DFT results

At the DFT-PBE level, Zr3CrCo8 (R3m) shows a formation enthalpy of -0.21 eV atom⁻¹.
At the DFT-r2SCAN level, NaCrTeS4 (P2/m) (remark: doubtful: it includes the strain energy of another functional's geometry) shows a formation enthalpy of -0.66 eV atom⁻¹.
According to rVV10, GaBNP (Amm2) (in the unit cell of AlBNP) (remark: doubtful) has an electronic density of states near the Fermi level (within about 0.4 eV) of 0.095 states/eV per atom.
At the DFT-PBE level, BeAl2O4 (beryllium aluminium oxide) (Pnma) shows an electron effective mass m* of 0.41 mₑ.